HSE06 ΔSCF on r2SCAN geometries run on AlAs, defect pair of substitutional Te on the As site and an Al monovacancy (Te_As–V_Al), charge -2, atom: Al with 3 As at 2.45 Å and 1 Te at 2.63 Å, 2.6 Å from the defect (remark: such values missed their lab check, which had only other elements; one k-point can split like atoms by about 0.3 eV) finished: Al 2p core-level binding energy shift from the defect-free crystal = -0.41 eV
r2SCAN+rVV10 run on hydroxyl-covered anatase TiO2(001) with a terminal OH density of 4.7 × 10¹⁴ cm⁻², C atom (in C5H9N2, which has no bond to the surface; bonded to H, C and N; one of 2 alike) of reacted 1,3-dimethylimidazol-2-ylidene (turned into C5H9N2 (with H from the slab, with no bond to the surface)), coverage = 0.78/nm2 (remark: the real surface's full reconstruction is left out; other products may be lower) finished: bond length d(C-H) = 1.08 Å, length of the C–C bond = 1.36 Å, bond length d(C-N) = 1.38 Å, Δz above the uppermost heavy atom of the adsorbate-free surface = 1.9 Å
rev-vdW-DF2 run on O2 adsorbed on bare Ru(10-10), coverage 1.09 per nm², reacted: split into 2 × O (on Ru), 1 O-O bond opened (remark: the same calculation in r2SCAN+rVV10 missed its lab check; other products may be lower) finished: E_ads for reactive adsorption from the gas phase (negative if exothermic) = -5.79 eV
r2SCAN+rVV10 run on SiF4 adsorbed at the bare (0001) face of β-Si3N4, molecular adsorption, coverage 0.67 nm⁻² (remark: partly dissociated, with a bond stretched by over 18%; the surface is metastable, as it has a lower form; at best metastable, as a reacted form is lower in r2SCAN+rVV10) finished: energy cost of deforming the surface to its adsorbed geometry = 0.82 eV, adsorbate strain energy (distortion/interaction analysis) = 3.13 eV, interaction energy between the distorted adsorbate and distorted surface = -4.91 eV, non-local dispersion part of the adsorption energy = -0.28 eV, change in zero-point energy upon adsorption = 0.03 eV, top harmonic vibrational wavenumber of the adsorbate = 1007 cm⁻¹
rev-vdW-DF2 run on HCOOH on the (110) surface of molybdenum precovered with 2.9 (CH3)3CN species per nm², 1.75 nm² surface supercell finished: shortest O-Mo distance (adsorbate O, surface Mo) = 2.09 Å, shortest C-Mo distance (adsorbate C, surface Mo) = 2.41 Å, d_max(O-C) within the adsorbate = 1.47 Å, d_C–H of the adsorbed species = 1.10 Å, d_O–H of the adsorbed species = 0.98 Å
RPBE on r2SCAN geometries run on MoN (Pnma), dissolved Cd, chemical potentials bounded by the elemental phases or spontaneous vacancy formation, competing compounds not considered (remark: not checked against measurements; the perfect host can distort, which makes this less sure; this route is in doubt) finished: Mo-rich equilibrium activation enthalpy of interstitial diffusion, with its most stable site as the zero of energy = 9.70 eV, N-rich equilibrium activation enthalpy of interstitial diffusion, with its most stable site as the zero of energy = 10.14 eV
LAK on r2SCAN geometries run on amorphous In-Zn oxide (In:Zn = 5:1), In atom (bonded to 6 O at 2.10 to 2.23 Å), defect-free, quenched sample 4 (remark: such values missed their lab check, which had only other elements; a learned potential made the glass; the sign means little, as η is near 1) finished: ¹¹⁵In quadrupole coupling C_Q (eQV_zz/h) = 104 MHz
r2SCAN on r2SCAN+rVV10 geometries run on Ge(100)-(2×1), with one H on each dimer atom, F atom (bonded to Ge of the surface; accepting an H bond from F) of reacted F2 (split into HF (with H from the slab, with no bond to the surface) and F (on Ge)), coverage 0.78 per nm² (remark: other products may be lower) finished: ground-state QTAIM charge of F = -0.74 e, Bader charge of F with the core hole (hole charge included) = -0.02 e, increase in the adsorbate's Bader electron population with the core hole (an overestimate of the charge transfer) = 0.26